Crystal	Space group	System	Theory	E_vac − E_VBM [eV]
Cu2SiS3	Imm2	(010) surface, 10.8 Å film	PBEsol	4.7